At the DFT-r2SCAN level, Hᵢ diffusion in TaN [P6̄m2, hexagonal] (remark: not checked against measurements) shows a migration barrier for diffusion in three dimensions (without zero-point energy) of 2.57 eV and a migration barrier for diffusion in three dimensions (with zero-point energy) of 2.56 eV. According to r2SCAN+rVV10 on rescaled r2SCAN geometries, Cl migration by the interstitial mechanism in Ru2Al3 [I4/mmm] (remark: not checked against measurements; reaching this path from the most stable site may cost more) has a migration barrier for diffusion in three dimensions (without zero-point energy) of 2.95 eV and a migration barrier for diffusion in three dimensions (with zero-point energy from r2SCAN) of 2.94 eV. According to PBEsol on rescaled r2SCAN geometries, Fᵢ diffusion in IrO₂ [P4₂/mnm, tetragonal] (remark: not checked against measurements) has a migration barrier for diffusion in three dimensions (without zero-point energy) of 2.18 eV and a migration barrier for diffusion in three dimensions (with zero-point energy from r2SCAN) of 2.17 eV. At the DFT-r2SCAN level, Fᵢ diffusion in W [Im3̄m, cubic] (remark: not checked against measurements) shows a migration barrier for diffusion in three dimensions (without zero-point energy) of 0.34 eV and a migration barrier for diffusion in three dimensions (with zero-point energy) of 0.32 eV. At the RPBE on rescaled r2SCAN geometries level, Pᵢ diffusion in Ru [P6₃/mmc, hexagonal] (remark: not checked against measurements; the small cell strains the interstitial, raising its energy; the small cell strains the saddle, raising its energy) shows a migration barrier for diffusion in three dimensions (without zero-point energy) of 0.97 eV and a migration barrier for diffusion in three dimensions (with zero-point energy from r2SCAN) of 0.95 eV. According to PBEsol on rescaled r2SCAN geometries, Cᵢ diffusion in RuSi [Pm3̄m, cubic] (remark: not checked against measurements) has a migration barrier for diffusion in three dimensions (without zero-point energy) of 1.56 eV and a migration barrier for diffusion in three dimensions (with zero-point energy from r2SCAN) of 1.53 eV. At the RPBE on rescaled r2SCAN geometries level, B migration by the interstitial mechanism in OsAl [Pm-3m] (remark: not checked against measurements) shows a migration barrier for diffusion in three dimensions (without zero-point energy) of 1.68 eV and a migration barrier for diffusion in three dimensions (with zero-point energy from r2SCAN) of 1.64 eV. At the RPBE on rescaled r2SCAN geometries level, Fᵢ diffusion in Pt [Fm3̄m, cubic] (remark: not checked against measurements; run without spin, though r2SCAN would give the crystal moments) shows a migration barrier for diffusion in three dimensions (without zero-point energy) of 0.62 eV and a migration barrier for diffusion in three dimensions (with zero-point energy from r2SCAN) of 0.62 eV. At the DFT-r2SCAN level, Clᵢ diffusion in Mo₃Al [Pm3̄n, cubic] (remark: not checked against measurements) shows a migration barrier for diffusion in three dimensions (without zero-point energy) of 0.30 eV and a migration barrier for diffusion in three dimensions (with zero-point energy) of 0.28 eV. According to r2SCAN+rVV10 on rescaled r2SCAN geometries, O migration by the interstitial mechanism in RhSi [Pnma] (remark: not checked against measurements) has a migration barrier for diffusion in three dimensions (without zero-point energy) of 1.46 eV and a migration barrier for diffusion in three dimensions (with zero-point energy from r2SCAN) of 1.43 eV. According to RPBE on rescaled r2SCAN geometries, Nᵢ diffusion in CuAl₂ [I4/mcm, tetragonal] (remark: not checked against measurements) has a migration barrier for diffusion in three dimensions (without zero-point energy) of 2.29 eV and a migration barrier for diffusion in three dimensions (with zero-point energy from r2SCAN) of 2.26 eV. At the DFT-r2SCAN level, Bᵢ diffusion in RhAl [Pm3̄m, cubic] (remark: not checked against measurements) shows a migration barrier for diffusion in three dimensions (without zero-point energy) of 0.72 eV and a migration barrier for diffusion in three dimensions (with zero-point energy) of 0.69 eV. At the r2SCAN+rVV10 on rescaled r2SCAN geometries level, Heᵢ diffusion in RuAl [Pm3̄m, cubic] (remark: not checked against measurements; the barrier differs much at the rougher settings that chose the path) shows a migration barrier for diffusion in three dimensions (without zero-point energy) of 0.39 eV and a migration barrier for diffusion in three dimensions (with zero-point energy from r2SCAN) of 0.38 eV. According to RPBE on rescaled r2SCAN geometries, I migration by the interstitial mechanism in Al3Sc [Pm-3m] (at rest I takes a site of Al and pushes that atom out) (remark: not checked against measurements; the small cell strains the interstitial, raising its energy; the small cell strains the saddle, raising its energy) has a migration barrier for diffusion in three dimensions (without zero-point energy) of 1.19 eV and a migration barrier for diffusion in three dimensions (with zero-point energy from r2SCAN) of 1.19 eV. At the r2SCAN+rVV10 on rescaled r2SCAN geometries level, Cl migration by the interstitial mechanism in AuAl2 [Fm-3m] (remark: not checked against measurements; the barrier differs much at the rougher settings that chose the path; reaching this path from the most stable site may cost more) shows a migration barrier for diffusion in three dimensions (without zero-point energy) of 0.33 eV and a migration barrier for diffusion in three dimensions (with zero-point energy from r2SCAN) of 0.34 eV. According to RPBE on rescaled r2SCAN geometries, Hᵢ diffusion in NiAl [Pm3̄m, cubic] (remark: not checked against measurements) has a migration barrier for diffusion in three dimensions (without zero-point energy) of 0.49 eV and a migration barrier for diffusion in three dimensions (with zero-point energy from r2SCAN) of 0.50 eV. At the DFT-r2SCAN level, Hᵢ diffusion in Re [P6₃/mmc, hexagonal] (remark: this method missed its lab check on activation energies) shows a migration barrier for diffusion in three dimensions (without zero-point energy) of 0.72 eV and a migration barrier for diffusion in three dimensions (with zero-point energy) of 0.79 eV. According to DFT-r2SCAN, H migration by the interstitial mechanism in Al [Fm-3m] (remark: this method missed its lab check on activation energies) has a migration barrier for diffusion in three dimensions (without zero-point energy) of 0.22 eV and a migration barrier for diffusion in three dimensions (with zero-point energy) of 0.19 eV. At the r2SCAN+rVV10 on rescaled r2SCAN geometries level, Fᵢ diffusion in IrAl [Pm3̄m, cubic] (remark: not checked against measurements; the real crystal is probably full of vacancies, unlike this ideal one) shows a migration barrier for diffusion in three dimensions (without zero-point energy) of 0.47 eV and a migration barrier for diffusion in three dimensions (with zero-point energy from r2SCAN) of 0.46 eV. According to PBEsol on rescaled r2SCAN geometries, Hᵢ diffusion in Ta [Im3̄m, cubic] (remark: the same calculation in r2SCAN missed its lab check on activation energies) has a migration barrier for diffusion in three dimensions (without zero-point energy) of 0.18 eV and a migration barrier for diffusion in three dimensions (with zero-point energy from r2SCAN) of 0.14 eV. According to RPBE on rescaled r2SCAN geometries, Bᵢ diffusion in WSi₂ [I4/mmm, tetragonal] (remark: not checked against measurements) has a migration barrier for diffusion in three dimensions (without zero-point energy) of 2.05 eV and a migration barrier for diffusion in three dimensions (with zero-point energy from r2SCAN) of 2.03 eV. At the PBEsol on rescaled r2SCAN geometries level, Sᵢ diffusion in Rh [Fm3̄m, cubic] (remark: not checked against measurements; the small cell strains the saddle, raising its energy) shows a migration barrier for diffusion in three dimensions (without zero-point energy) of 1.99 eV and a migration barrier for diffusion in three dimensions (with zero-point energy from r2SCAN) of 1.97 eV. According to r2SCAN+rVV10 on rescaled r2SCAN geometries, Bᵢ diffusion in TiC [Fm3̄m, cubic] (remark: not checked against measurements) has a migration barrier for diffusion in three dimensions (without zero-point energy) of 1.33 eV and a migration barrier for diffusion in three dimensions (with zero-point energy from r2SCAN) of 1.33 eV. At the DFT-r2SCAN level, Hᵢ diffusion in Zr [P6₃/mmc, hexagonal] (remark: this method missed its lab check on activation energies) shows a migration barrier for diffusion in three dimensions (without zero-point energy) of 0.47 eV and a migration barrier for diffusion in three dimensions (with zero-point energy) of 0.45 eV.